Simulation summary

r2SCAN on r2SCAN+rVV10 geometries predicts that intact adsorbed MgCp2 on bare (0001)-oriented ruthenium surface (0.99 nm⁻² coverage) (remark: partly dissociated, with a bond stretched by over 18%) has a work function with the adsorbate of 3.46 eV.